- tetragonal radium bismuth scandium oxide (Ra$_{5}$BiSc$_{2}$O$_{7}$) (P4/mmm): r2SCAN bulk modulus K 69 GPa
- rhombohedral manganese vanadium fluoride (MnV$_{2}$F$_{12}$) (R$\bar{3}$): r2SCAN+U+rVV10 heat of formation -2.85 eV/atom
- tetragonal Sc$_{4}$ON$_{3}$ (P4/mmm): r2SCAN magnetization M 0.00 μ_B/atom
- CaC2-type BaO$_{2}$: HSE06 computed band gap 3.84 eV